Calculated properties

compound  space group  case  theory  remark  result
glassy Al2SiO5  -  one Ar atom, diffusion-path bottleneck for a single cell, surrounding ring of 4 Al, 2 Si and 6 O, nearest atom of the undisturbed glass 1.96 Å from the centre, closest gas–glass pair Ar–O at 2.55 Å, evaluated at the transition state  r2SCAN+rVV10  a learned potential made the glass; bonds of the glass change  q_Bader(Ar) -0.03 e; maximum atomic displacement of the glass 1.35 Å; strain energy E_strain of the host glass 1.56 eV
hydrogenated amorphous silicon carbonitride (SiCN:H) with 39% H (modelled as Si36N22C28H54)  -  one Ar atom, at one cell's bottleneck, centred 1.81 Å from the nearest atom of the undisturbed glass, closest contact Ar to H 2.62 Å, at the transition state  r2SCAN+rVV10  the glass is a bond-switching model  q_Bader(Ar) -0.02 e; maximum atomic displacement of the glass 1.19 Å; strain energy E_strain of the host glass 0.22 eV
BSG (Si30B8O72, B:Si = 4:15)  -  one Ar atom, most favorable site in one cell, center to nearest glass atom 3.3 Å before insertion, shortest contact after insertion 3.33 Å for Ar–B, no thermal motion  r2SCAN+rVV10  the glass is a bond-switching model  q_Bader(Ar) 0.00 e; maximum atomic displacement of the glass 0.06 Å; strain energy E_strain of the host glass 0.00 eV
glassy AlN  -  one Ar atom, guest at the transition state, in the ring of 5 Al and 5 N forming one cell's bottleneck, centered 1.34 Å from the nearest atom of the guest-free glass, with a closest Ar–Al contact of 2.21 Å  r2SCAN+rVV10  a learned potential made the glass; bonds of the glass change; a lower path may be missing  q_Bader(Ar) -0.19 e; maximum atomic displacement of the glass 1.19 Å; strain energy E_strain of the host glass 3.52 eV
tetragonal Al2Cu  I4/mcm  Ar interstitial (Ar(i)), argon in its most stable position, adjacent to 8 Al and 4 Cu, with off-site displacement of host Al  DFT (r2SCAN)  -  Ar Bader charge -0.34 e; argon atomic volume V from Bader partitioning 18.1 Å³
glassy Ta2O5  -  one Ar atom, saddle-point configuration at one amorphous cell's bottleneck, nearest atom 1.24 Å from the bottleneck center in the gas-free matrix, minimum penetrant–matrix distance Ar–O 2.64 Å  r2SCAN+rVV10  a learned potential made the glass; bonds of the glass change; one of the path's saddles is unconfirmed, so the barrier may be too low  q_Bader(Ar) 0.00 e; maximum atomic displacement of the glass 1.62 Å; strain energy E_strain of the host glass 3.08 eV
a-SiOCN containing 11 at.% H (Si40O40N18C10H14 cell)  -  one Ar atom, most favorable site in one cell, center to nearest glass atom 2.87 Å before insertion, shortest contact after insertion 2.86 Å for Ar–H, no thermal motion  r2SCAN+rVV10  the glass is a bond-switching model  q_Bader(Ar) 0.00 e; maximum atomic displacement of the glass 0.03 Å; strain energy E_strain of the host glass 0.00 eV
glassy Nb2O5  -  one Ar atom, at the transition state in the bottleneck of one simulation cell, within a ring of 7 Nb and 7 O, centered 1.84 Å from the nearest atom of the unperturbed glass, shortest contact Ar···O 2.46 Å  r2SCAN+rVV10  a learned potential made the glass; bonds of the glass change  q_Bader(Ar) 0.02 e; maximum atomic displacement of the glass 0.75 Å; strain energy E_strain of the host glass 1.53 eV